First-principles data

Y3AgIn5 (space group P31m)
functional: LDA
D(E) averaged from about 0.4 eV below to about 0.4 eV above EF: 0.457 states/eV per atom

Ba2Au3Sn4As (space group P-4m2), neutral As antisite on the Sn site (AsSn) (site 3 of 3), 30-site supercell
functional: r2SCAN+SOC
D(E) averaged from about 0.4 eV below to about 0.4 eV above EF: 0.367 states/eV per atom

MgPtAl5 (space group P4/mmm)
functional: HSE06
D(E) averaged from about 0.4 eV below to about 0.4 eV above EF: 0.283 states/eV per atom

MgYPd (space group P-62m), Mn on the Mg site (MnMg), site fraction 1/9
functional: PBEsol
D(E) averaged from about 0.4 eV below to about 0.4 eV above EF: 0.774 states/eV per atom
degree of spin polarisation around EF: -5.83 %
net spin magnetic moment per cell: 4.095 Bohr magnetons
maximum site-projected spin moment: 3.863 Bohr magnetons

Ca2Y4Au4ZnAgIn6 (space group Imm2)
functional: PBEsol
D(E) averaged from about 0.4 eV below to about 0.4 eV above EF: 0.376 states/eV per atom
maximum zone-centre vibrational frequency of the computational cell: 204.8 1/cm
mixing energy relative to CaY2Au2AgIn3 and CaY2Au2ZnIn3 in the Imm2 structure: -2.026 meV per atom

MnNiS4, 2D sheet
functional: PBEsol
D(E) averaged from about 0.4 eV below to about 0.4 eV above EF: 0.360 states/eV per atom
degree of spin polarisation around EF: -20.11 %
maximum site-projected spin moment: 2.579 Bohr magnetons

Mn5O8 (space group R-3m), P substituting for O (3-fold site), 1 in 16
functional: r2SCAN
D(E) averaged from about 0.4 eV below to about 0.4 eV above EF: 0.282 states/eV per atom
degree of spin polarisation around EF: 27.60 %
net spin magnetic moment per cell: 36.43 Bohr magnetons
maximum site-projected spin moment: 4.361 Bohr magnetons

La2Rh3AuGa4 (space group P-4m2), neutral H interstitial (H_i), 30-site supercell
functional: HSE06
D(E) averaged from about 0.4 eV below to about 0.4 eV above EF: 0.551 states/eV per atom

HfPt3Se6Te2 (space group P3m1), Bi on the Se site (BiSe) (site 2 of 6), site fraction 1/18
functional: r2SCAN+rVV10
D(E) averaged from about 0.4 eV below to about 0.4 eV above EF: 0.276 states/eV per atom

HfZrVS6 (space group R3)
functional: PBEsol
D(E) averaged from about 0.4 eV below to about 0.4 eV above EF: 0.427 states/eV per atom
degree of spin polarisation around EF: 84.13 %
maximum site-projected spin moment: 1.256 Bohr magnetons

LaPdNi3B (space group P6/mmm), neutral La vacancy (6-fold site), 36-atom cell
functional: HSE06
D(E) averaged from about 0.4 eV below to about 0.4 eV above EF: 0.252 states/eV per atom

D022 TiAl3, Ru on the Al site (RuAl) (site 2 of 2), site fraction 1/27
functional: PBEsol
D(E) averaged from about 0.4 eV below to about 0.4 eV above EF: 0.513 states/eV per atom